First-principles data

MACE-MPA-0 (machine-learned potential) run on ZnScZr₂ (space group P4mm) finished: V/N = 21.1 Å3/atom
PET-OMat-S (machine-learned potential) run on Ti4MoWAl6 (space group C2/m), +0.8% uniaxial strain along [010] finished: V/N = 15.9 Å3/atom